First-principles data

| compound | symmetry | case | theory | remark | result |
|---|---|---|---|---|---|
| Mg<sub>2</sub>Si<sub>5</sub>N<sub>8</sub> | Cc | - | DFT (r2SCAN) | - | Si–N nearest-neighbor distance 1.69 angstrom; Mg–N nearest-neighbor distance 2.08 angstrom |
| Cs2Ni3S4 | P63/mmc | Pm on Ni's site | r2SCAN+rVV10 with HSE06 band edges | - | luminescence band width at 300 K for capture of a hole by the defect with charge 0 0.33 eV |
| magnesium tetraphosphide (MgP<sub>4</sub>) | P2<sub>1</sub>/c | (001) slab, a half-occupied layer of P termination above Mg | DFT (r2SCAN) | - | WF 4.7 eV |
| SbAsO<sub>4</sub> | P2<sub>1</sub>/m | (011) slab, a half-occupied layer of O termination above AsO, a half-occupied layer of O and Sb | r2SCAN+rVV10 | - | energy of filled surface states above the top of the valence band 0.43 eV; lowest empty surface level below the bottom of the conduction band 0.17 eV; direction-averaged surface stress (tensile positive) 0.2 N/m |
| Nb<sub>5</sub>Ni<sub>4</sub>P<sub>4</sub> | I4/m | (110) slab, Ni termination above NbNiP | DFT (r2SCAN) | - | WF 4.1 eV |
| Al<sub>4</sub>SiC<sub>4</sub> | P6<sub>3</sub>mc | (10-10) slab, Al<sub>3</sub>C<sub>2</sub> termination above Al<sub>2</sub>Si<sub>2</sub>C<sub>4</sub> | DFT (r2SCAN) | - | γ<sub>surf</sub> 1.9 J/m2 |
| shandite-type Ni<sub>3</sub>In<sub>2</sub>S<sub>2</sub> | - | (01-12) slab, S termination above 2 Ni | DFT (r2SCAN) | - | WF 5.3 eV |
| BiAl2Se4 | P4/nnc, tetragonal | F_Se center | r2SCAN+rVV10 with HSE06 band edges | further charges may be stable | zero-phonon line for hole capture in charge state -1 1.92 eV; structural relaxation energy after a defect of charge -1 captures a hole 1.09 eV; mean phonon energy ħω for hole capture at q = -1 16 meV; lower-bound Huang-Rhys factor for capture of a hole by the defect with charge -1 67.5; classical activation barrier to radiationless hole capture at a centre of charge -1 0.16 eV; photoluminescence peak energy for radiative recombination of a valence-band hole with the defect in charge state -1 0.83 eV |
| La<sub>4</sub>Ti<sub>3</sub>O<sub>12</sub> | R-3 | neutral vacant O site (Vac<sub>O</sub>), Wyckoff position 18f (-0.0, 0.44, 0.29), in the O-rich limit | DFT (r2SCAN) | - | unrelaxed defect formation energy 6.26 eV; total moment difference (final − initial) 0.0 μB |
| IrMoO6 | P21/c | Ir and Mo on each other's sites, charge: 0 | DFT (r2SCAN) | - | swap energy ΔE<sub>swap</sub> for two nearby atoms 0.13 eV |
| dimolybdenum nitride (Mo<sub>2</sub>N) | Pbcn | (010) slab, N termination above 2 Mo | DFT (r2SCAN) | - | vertical relaxation of surface nitrogen (negative towards the centre of the slab) -0.02 angstrom |
| ZnAs | Pbca | Si on As's site | hybrid DFT (HSE06) | - | (0/-1) level relative to the valence band maximum 0.00 eV; (0/-1) level's depth below the conduction band minimum 0.90 eV |
| high-temperature germanium disulfide | - | Co dopant on a Ge site (Co<sub>Ge</sub>), 4e site at (0.33, 0.15, 0.72), most favorable growth conditions for the defect | r2SCAN+rVV10 with HSE06 band edges | - | formation energy with the Fermi level at midgap 1.82 eV |
| MnFe<sub>3</sub>Al<sub>2</sub> | Cmmm | (110) slab, a half-occupied layer of Fe termination above Al, Fe and Mn | DFT (r2SCAN) | - | γ<sub>surf</sub> 2.2 J/m2 |
| RuAl<sub>1−x</sub>Hf<sub>x</sub> (x = 0.767) | Pm-3m | substitutionally disordered alloy | DFT (r2SCAN) | - | mixing enthalpy -16.9 meV per atom; regular solution parameter Ω -0.189 eV per shared site; mass per unit volume 12.63 g/cm³; V/V<sub>Vegard</sub> − 1 0.5 % |
| Sn<sub>2</sub>GeF<sub>8</sub> | C2/m | - | hybrid DFT (HSE06) | - | calculated single-layer band gap 5.23 eV |